Computed values

rev-vdW-DF2 predicts that an ordered monolayer of the alkyne C12H5F17 (R-C≡CH → RCC* + ½ H2, R = 1H,1H,2H,2H-perfluorodecyl) on clean Al(111) (coverage 2.9 molecules nm⁻², 1 per surface cell) (remark: this kind of calculation missed its lab check) has a d_SAM (top uncoated-surface atom to top adsorbate atom, excl. H) of 12.6 angstrom.

rev-vdW-DF2 gives an ordered monolayer of the thiol C11H24S (R-SH → RS* + ½ H2, R = undecyl) on clean Ta(110) (coverage 3.72 molecules nm⁻², 2 per surface cell) (remark: this kind of calculation missed its lab check) a d_SAM (top uncoated-surface atom to top adsorbate atom, excl. H) of 11.9 angstrom.

rev-vdW-DF2 gives an ordered monolayer of the carboxylic acid C7H6O2 (R-COOH → RCOO* + H*, R = phenyl, H* on a surface anion) on bare tetragonal SrTiO3(001), SrO-ended (coverage 4.95 molecules nm⁻², 3 per surface cell) (remark: this kind of calculation missed its lab check) a d_SAM (top uncoated-surface atom to top adsorbate atom, excl. H) of 6.8 angstrom.